Within r2SCAN, monoclinic Lu2 Ru1 Sn2 (space group C2/m) is found to have a net spin moment of 0.00 Bohr magnetons per atom.
Within HSE06+D3, triclinic MgZnC8O8N12H20Cl4 (space group P-1) is found to have a net spin moment of 0.00 Bohr magnetons per atom.